Computed values

We ran r²SCAN on the B impurity at a coherent Rh(111)–Ru(0001) interface (one solute atom per 0.75 nm², with Ru strained -0.6% and -0.6% to fit a 1:1 surface-cell match at 0° rotation) (remark: not checked against measurements; an idealized interface, with no sites tried inside the Ru; the host has moments that may be an artifact; the conductor would break within itself first) and found that its ΔE_FS of an interstitial solute, bulk Rh site to Rh fracture surface (negative if bound) is -0.33 eV.